Calculated properties

1. gaseous La(NMe2)2(OH), name: bis(dimethylamido)(hydroxo)lanthanum: ωB97M-V//ωB97X-D3(BJ) La-centred 6s character of the orbital holding the additional electron in the structurally relaxed anion 44 %, La-centred 5d character of the orbital holding the additional electron in the structurally relaxed anion 17 %, excess-electron MO fraction outside the free atoms' occupied AO shells (optimized anion) 37 %, rms radius of the anion orbital holding the extra electron after geometry relaxation 3.5 angstrom